Calculated properties

AgV3O8 [P21/m, #11] was studied in DFT-r2SCAN, where its dE_g/dP equals -162 meV/GPa, its theoretical hydrostatic deformation potential of the gap (dE_g/dlnV) equals 7.35 eV, its theoretical derivative of the smallest direct gap with respect to ln V equals 7.73 eV and its bulk modulus −V(∂P/∂V) equals 45.5 GPa.